DFT results

[ωB97M-V/C-PCM//B3LYP-D4] aqueous oxidation of the Si-Si bond of SiF-Si under the dimer of a nine-atom cage cut from Si(100) and capped with H (a cluster model of silicon) by peracetic acid, 3 further explicit waters, etchant at 1 mol/L, multistep oxidation (remark: this method missed its lab check): Gibbs energy barrier at 25 °C (largest rise from the reactants or any minimum reached first) = 90.0 kJ/mol, log10 of the Eyring rate per bond in s⁻¹ (25 °C, 1 mol/L of etchant) = -3.0
[r2SCAN-D4/SMD//B3LYP-D4] Si–N bond scission by water in the aqueous phase for silicon oxynitride modeled as the Si(OSiH3)2(NH2)-NHSiH3 cluster, 3 further explicit waters, in pure water, an alternative to the lowest path found, associative path (remark: this method missed its lab check; ωB97M-V's Si-N barriers are far below those from measured etch rates): Gibbs energy barrier at 25 °C (largest rise from the reactants or any minimum reached first) = 68.9 kJ/mol
[ωB97M-V/SMD//B3LYP-D4] the aqueous oxidation of the Ge-H bond of Ge(GeH3)2(SiH3)-H (a cluster model of SiGe) by HO2⁻, 3 further explicit waters, etchant at 1 mol/L, one-step oxidation (remark: this method missed its lab check; B3LYP-D4 and ωB97M-V disagree, so the saddle may be misplaced; probably too high, as this functional overestimates saddles with a long O-O bond; ωB97M-V's barriers for Ge and SiGe are far above those from measured etch rates): Gibbs energy barrier at 25 °C (largest rise from the reactants or any minimum reached first) = 126.3 kJ/mol, log10 of the Eyring rate per bond in s⁻¹ (25 °C, 1 mol/L of etchant) = -9.3, log10 of the second-order Eyring rate constant per bond in L mol⁻¹ s⁻¹ (25 °C, dilute limit) = -9.3
[ωB97M-V/SMD//B3LYP-D4] aqueous cleavage of the Si-N bond of Si(NH2)2F-NHSiH3 (a cluster model of silicon nitride) by acetic acid, 3 further explicit waters, etchant at 1 mol/L, associative path (remark: this method missed its lab check; probably overstates the barrier, as another protonated group would leave first; ωB97M-V's Si-N barriers are far below those from measured etch rates): Gibbs energy barrier at 25 °C (largest rise from the reactants or any minimum reached first) = 45.6 kJ/mol, log10 of the Eyring rate per bond in s⁻¹ (25 °C, 1 mol/L of etchant) = 4.8
[LC-ωPBE-D3(BJ)/SMD//B3LYP-D4] hydrolytic cleavage of the silicon–oxygen bond of the SiO2 model compound Si(OH)3-OSi(OH)3 by H3O⁺ in aqueous acid, 4 further explicit waters, etchant at 1 mol/L, associative path (remark: this method missed its lab check; probably too high, as the hydronium must stay beside the bond): Gibbs energy barrier at 25 °C (largest rise from the reactants or any minimum reached first) = 85.5 kJ/mol, log10 of the Eyring rate per bond in s⁻¹ (25 °C, 1 mol/L of etchant) = -2.2
[ωB97M-V/C-PCM//B3LYP-D4] water attack in the aqueous phase that breaks the Si–Si bond of SiHF-Si on a (100)-type edge of a ten-atom silicon cage passivated with hydrogen, 3 further explicit waters, in pure water, associative path (remark: this method missed its lab check): Gibbs energy barrier at 25 °C (largest rise from the reactants or any minimum reached first) = 87.0 kJ/mol, log10 of the Eyring rate per bond in s⁻¹ (25 °C, in pure water) = -2.4
[PBE0-D3(BJ)/SMD//B3LYP-D4] aqueous-phase reaction in which the ClO⁻ anion oxidizes the Si-H bond of a Si(SiH3)3-H cluster used to model silicon, 3 further explicit waters, etchant at 1 mol/L, multistep oxidation (remark: this method missed its lab check): Gibbs energy barrier at 25 °C (largest rise from the reactants or any minimum reached first) = 78.4 kJ/mol, log10 of the Eyring rate per bond in s⁻¹ (25 °C, 1 mol/L of etchant) = -0.9
[DLPNO-CCSD(T)/CBS//B3LYP-D4 plus ωB97M-V/SMD solvation] aqueous cleavage of the P-O bond of [PH(O)2-OPH(O)2]²⁻ by water, 3 further explicit waters, in pure water, an alternative to the lowest path found, direct path with no adduct (remark: this method missed its lab check; continuum solvation is poor at so high a charge): Gibbs energy barrier at 25 °C (largest rise from the reactants or any minimum reached first) = 142.6 kJ/mol